First-principles data

Task: estimate the AM05 result for a neutral H interstitial in Y2ScN3 [Cmc21] (36-atom cell).
Answer: theoretical largest eigenvalue gap in the neighborhood of the Fermi level 0.636 eV and theoretical HOMO-LUMO gap 0.000 eV

Q: What does r2SCAN meta-GGA give for substitutional germanium on the antimony site (Ge_Sb) in Pd3Pt4Sb [C2/m] (1 in every 4 substituted)?
A: The unit cell dimension a is 5.643 Å, the b-axis lattice constant is 5.644 Å, the lattice parameter c is 8.297 Å, the average distance from the impurity site to the 12 nearest atoms is 2.768 Å and the volume change per atom is -1.077 %.

Q: What does AM05 give for substitutional antimony on the phosphorus site (Sb_P) (site 2 of 2) in Fe2LiNaP2 [P4mm] (1 in every 8 substituted)?
A: The density of states within about 0.4 eV of the Fermi energy is 0.592 states/eV per atom.

Task: estimate the DFT (PBEsol) result for the (11-20) face of Ti2CeO6 [P-31m] (film 7.6 angstroms in thickness).
Answer: CBM depth below vacuum 5.20 eV